First-principles data

BaBi2O4 (barium bismuth oxide) [No. 12], neutral point defect Vac(O), site 4i at 0.2 0 0.84, O-rich by r²SCAN+rVV10 → defect formation enthalpy ΔHf 3.6 eV
ordered Mg0.25Zn0.75Se [No. 215], neutral point defect Vac(Zn), Zn-rich by r²SCAN → defect formation enthalpy ΔHf 4.0 eV
TbAgAs2 (terbium silver arsenide) [No. 62], neutral point defect Vac(Tb), Tb-rich by r²SCAN → defect formation enthalpy ΔHf 5.6 eV
V2SiO4 [Pnma], neutral O vacancy, site 4c at 0.05 0.25 0.71, O-rich by r²SCAN+U → defect formation enthalpy ΔHf 5.9 eV
ScNiGa2 intermetallic [No. 63], neutral point defect Vac(Sc), Sc-rich by r²SCAN → defect formation enthalpy ΔHf 3.4 eV
Ba2Y(CO3)2F3 [Pbcn], neutral F vacancy, site 4c at 0 0.1 0.25, F-rich by r²SCAN → defect formation enthalpy ΔHf 6.7 eV
ZnSiF6 [No. 163], neutral point defect Vac(F), F-rich by r²SCAN → defect formation enthalpy ΔHf 6.3 eV
V3Te4 (vanadium telluride) [No. 12], neutral point defect Va(Te), site 4i at 0.11 0 0.45, Te-rich by r²SCAN → defect formation enthalpy ΔHf 2.5 eV
rock-salt ScN [Fm-3m], neutral Sc vacancy, Sc-rich by r²SCAN → defect formation enthalpy ΔHf 8.9 eV
Hg2SnSiAs4 [No. 82], neutral point defect Vac(As), As-rich by r²SCAN+rVV10 → defect formation enthalpy ΔHf 1.6 eV
D022 TiAl3 [No. 139], neutral point defect Vac(Ti), Ti-rich by r²SCAN → defect formation enthalpy ΔHf 2.6 eV
Sn4O(PO4)2 [No. 14], neutral point defect Vac(O), site 4e at 0.46 0.63 0.06, O-rich by r²SCAN → defect formation enthalpy ΔHf 4.3 eV
ordered W0.5Mo0.5S2 [No. 35], neutral point defect Vac(Mo), Mo-rich by r²SCAN+rVV10 → defect formation enthalpy ΔHf 7.1 eV
InMo3Se3 (indium molybdenum selenide) [No. 176], neutral point defect Vac(Se), Se-rich by r²SCAN+rVV10 (remark: ends as In on Se's site beside a vacancy of In) → defect formation enthalpy ΔHf 3.3 eV
Sr2MnO4 [I4/mmm], neutral Mn vacancy, Mn-rich by r²SCAN+U → defect formation enthalpy ΔHf 9.5 eV
LaPd2Si2 [I4/mmm], neutral La vacancy, La-rich by r²SCAN → defect formation enthalpy ΔHf 4.9 eV
IrSn2 intermetallic [No. 225], neutral point defect Vac(Sn), Sn-rich by r²SCAN → defect formation enthalpy ΔHf 1.9 eV
Th3P4-type La3Se4, neutral point defect Vac(La), La-rich by r²SCAN+rVV10 → defect formation enthalpy ΔHf 1.8 eV
SrZn2 intermetallic [No. 194], neutral point defect Vac(Zn), site 6h at 0.85 0.69 0.25, Zn-rich by r²SCAN → defect formation enthalpy ΔHf 0.8 eV
Mg5CdO6 (magnesium cadmium oxide) [No. 12], neutral point defect Vac(Cd), Cd-rich by r²SCAN → defect formation enthalpy ΔHf 4.3 eV
Ti3NbN4 (titanium niobium nitride) [No. 221], neutral point defect Vac(Nb), Nb-rich by r²SCAN → defect formation enthalpy ΔHf 1.3 eV
Ti3O3N2 [No. 63], neutral point defect Vac(O), site 8f at 0 0.04 0.12, O-rich by r²SCAN → defect formation enthalpy ΔHf 5.0 eV
TlSe-type In0.5Ga0.5Se, neutral point defect Vac(Se), Se-rich by r²SCAN+rVV10 (remark: Another defect let the crystal relax to a form that is 35 meV per atom lower, so the crystal is unstable at 0 K) → defect formation enthalpy ΔHf 2.5 eV
Ba3CrN3 (barium chromium nitride) [No. 176], neutral point defect Vac(Cr), Cr-rich by r²SCAN → defect formation enthalpy ΔHf 4.2 eV